Simulation summary

The recoil ejection of P from the surface of clean GaP(110) surface (single recoil event of 8.15 eV, P knocked outward at 0° to the surface normal, starting 0.01 Å below the highest atom, 3 P-Ga bonds to the substrate, 1.25 nm² supercell at 0 K) was studied in r²SCAN molecular dynamics, where its normal kinetic energy of the P atom at 88.89 fs equals 0.86 eV.